First-principles data

DFT-r2SCAN gives γ′-GaNi₃ a reflectance (450 nm) of 60 %, a reflectance (550 nm) of 69 %, a reflectance (633 nm) of 67 % and a reflectance (650 nm) of 68 %. DFT-r2SCAN predicts that CaPdAu5 (I-4m2) has a reflectance (450 nm) of 55 %, a reflectance (550 nm) of 60 %, a reflectance (633 nm) of 62 % and a reflectance (650 nm) of 64 %. DFT-r2SCAN predicts that AlAu₄Ag₂Ba₂ (I4/mmm) has a reflectance (450 nm) of 52 %, a reflectance (550 nm) of 54 %, a reflectance (633 nm) of 57 % and a reflectance (650 nm) of 58 %. DFT-r2SCAN predicts that Rh₃Mg₂Y (P3̄m1) has a reflectance (450 nm) of 51 %, a reflectance (550 nm) of 57 %, a reflectance (633 nm) of 56 % and a reflectance (650 nm) of 56 %. DFT-r2SCAN predicts that Sn₃AuBa₂ (Fmmm) has a reflectance (450 nm) of 39 %, a reflectance (550 nm) of 45 %, a reflectance (633 nm) of 48 % and a reflectance (650 nm) of 48 %. DFT-r2SCAN predicts that Pd₂HfSi₂ (I4/mmm) has a reflectance (450 nm) of 41 %, a reflectance (550 nm) of 50 %, a reflectance (633 nm) of 49 % and a reflectance (650 nm) of 49 %. DFT-r2SCAN predicts that In₅CrMg (P4/mmm) has a reflectance (450 nm) of 73 %, a reflectance (550 nm) of 72 %, a reflectance (633 nm) of 73 % and a reflectance (650 nm) of 74 %. DFT-r2SCAN predicts that ReCaN₂ (P4/mmm) has a reflectance (450 nm) of 55 %, a reflectance (550 nm) of 54 %, a reflectance (633 nm) of 48 % and a reflectance (650 nm) of 48 %. DFT-r2SCAN gives Pd₆RuNb₂ (C2/m) a reflectance (450 nm) of 60 %, a reflectance (550 nm) of 61 %, a reflectance (633 nm) of 61 % and a reflectance (650 nm) of 60 %. DFT-r2SCAN gives Ga₆Mg₂₂Sr (Fm3̄m) a reflectance (450 nm) of 75 %, a reflectance (550 nm) of 74 %, a reflectance (633 nm) of 72 % and a reflectance (650 nm) of 72 %. DFT-r2SCAN gives YPt6B2 (P6/mmm) a reflectance (450 nm) of 58 %, a reflectance (550 nm) of 54 %, a reflectance (633 nm) of 50 % and a reflectance (650 nm) of 51 %. DFT-r2SCAN predicts that Fe₃ScSi₂ (P6/mmm) has a reflectance (450 nm) of 51 %, a reflectance (550 nm) of 51 %, a reflectance (633 nm) of 57 % and a reflectance (650 nm) of 58 %. DFT-r2SCAN gives GaIn₂Ag₂ (C2/m) a reflectance (450 nm) of 80 %, a reflectance (550 nm) of 81 %, a reflectance (633 nm) of 80 % and a reflectance (650 nm) of 80 %. DFT-r2SCAN predicts that IrNi₂Zr (P4/mmm) has a reflectance (450 nm) of 66 %, a reflectance (550 nm) of 62 %, a reflectance (633 nm) of 59 % and a reflectance (650 nm) of 59 %. DFT-r2SCAN predicts that AlAg (P4/nmm) has a reflectance (450 nm) of 70 %, a reflectance (550 nm) of 68 %, a reflectance (633 nm) of 70 % and a reflectance (650 nm) of 70 %. DFT-r2SCAN predicts that Sn₆CaBa (P6̄m2) has a reflectance (450 nm) of 65 %, a reflectance (550 nm) of 65 %, a reflectance (633 nm) of 67 % and a reflectance (650 nm) of 67 %. DFT-r2SCAN predicts that Ni₃Sc₂Si₅ (Cmc2₁) has a reflectance (450 nm) of 55 %, a reflectance (550 nm) of 54 %, a reflectance (633 nm) of 52 % and a reflectance (650 nm) of 52 %. DFT-r2SCAN gives Ga₇Au₄La₃ (C2/m) a reflectance (450 nm) of 57 %, a reflectance (550 nm) of 61 %, a reflectance (633 nm) of 65 % and a reflectance (650 nm) of 66 %. r2SCAN+rVV10 gives BiAgEu (P6₃/mmc) a reflectance (450 nm) of 52 %, a reflectance (550 nm) of 54 %, a reflectance (633 nm) of 48 % and a reflectance (650 nm) of 47 %. DFT-r2SCAN predicts that Cu₆TiSc₅ (Immm) has a reflectance (450 nm) of 34 %, a reflectance (550 nm) of 39 %, a reflectance (633 nm) of 48 % and a reflectance (650 nm) of 50 %. DFT-r2SCAN predicts that ZnPdZr₄ (P4/mmm) has a reflectance (450 nm) of 62 %, a reflectance (550 nm) of 60 %, a reflectance (633 nm) of 59 % and a reflectance (650 nm) of 60 %. DFT-r2SCAN gives Sn₃LaBa₄O₁₂ (Im3̄m) a reflectance (450 nm) of 11 %, a reflectance (550 nm) of 9 %, a reflectance (633 nm) of 9 % and a reflectance (650 nm) of 8 %. DFT-r2SCAN gives NbTaO₄ (P2/c) a reflectance (450 nm) of 22 %, a reflectance (550 nm) of 31 %, a reflectance (633 nm) of 32 % and a reflectance (650 nm) of 32 %. DFT-r2SCAN predicts that Sn₂PdCa₈ (C2/m) has a reflectance (450 nm) of 46 %, a reflectance (550 nm) of 48 %, a reflectance (633 nm) of 50 % and a reflectance (650 nm) of 50 %. DFT-r2SCAN predicts that Zr5Pt3 (P63/mcm) has a reflectance (450 nm) of 47 %, a reflectance (550 nm) of 55 %, a reflectance (633 nm) of 52 % and a reflectance (650 nm) of 52 %. DFT-r2SCAN predicts that NiCoP₆ (C2/m) has a reflectance (450 nm) of 51 %, a reflectance (550 nm) of 48 %, a reflectance (633 nm) of 44 % and a reflectance (650 nm) of 43 %. DFT-r2SCAN gives SnPdMg₅ (P4/mmm) a reflectance (450 nm) of 66 %, a reflectance (550 nm) of 54 %, a reflectance (633 nm) of 49 % and a reflectance (650 nm) of 50 %. DFT-r2SCAN gives Ag2Au2Zn3 (C2/m) a reflectance (450 nm) of 73 %, a reflectance (550 nm) of 75 %, a reflectance (633 nm) of 77 % and a reflectance (650 nm) of 78 %. DFT-r2SCAN predicts that Au₂AgSr₅ (I4/mcm) has a reflectance (450 nm) of 69 %, a reflectance (550 nm) of 73 %, a reflectance (633 nm) of 70 % and a reflectance (650 nm) of 71 %. r2SCAN+rVV10 gives PtNiTe₂ (R3m) a reflectance (450 nm) of 46 %, a reflectance (550 nm) of 59 %, a reflectance (633 nm) of 66 % and a reflectance (650 nm) of 67 %. DFT-r2SCAN predicts that Sn₃GaAg₁₂ (P4/mmm) has a reflectance (450 nm) of 61 %, a reflectance (550 nm) of 71 %, a reflectance (633 nm) of 86 % and a reflectance (650 nm) of 87 %. DFT-r2SCAN predicts that La₂CF (R3̄m) has a reflectance (450 nm) of 23 %, a reflectance (550 nm) of 23 %, a reflectance (633 nm) of 21 % and a reflectance (650 nm) of 20 %.